| crystal | space group | theory | remark | me* [m0] |
|---|---|---|---|---|
| Pb₂CdSe₂Te | No. 164 | rSCAN | doubtful | 0.22 |
| sodium tin hydride (NaSnH) | No. 11 | HISS+SOC | - | 0.11 |